DFT results

monoclinic Hf2PdSi2(100) surface (C2/m), 13.4 Å thick film / HSE06 (remark: doubtful: it includes the strain energy of another functional's geometry) / surface energy: 2.2 J/m²
rhombohedral SrNiH6(11-20) surface (R-3m), 4.7 Å thick film / BEEF-vdW / calculated band gap: 2.9 eV